Calculated properties

formula	case	functional	remark	¹⁷⁷Hf Fermi contact hyperfine interaction [MHz]	¹⁷⁷Hf dipolar HFC A_dip (A∥ = A_iso + 2A_dip) [MHz]
monoclinic hafnium(IV) oxide	yttrium–vacancy complex (YHf–VO), charge 0, spin 1/2, on the O site with 3 Hf at a mean 2.08 Å, about C1 symmetry, nucleus: Hf with 7 O at 2.04 to 2.25 Å, 3.38 Å from the atom with the most spin	r2SCAN on HSE06 geometries	hardly checked against measurements for such a metal; the orbital term is left out, and may be large; the isotropic part lacks core polarization	16.2	0.44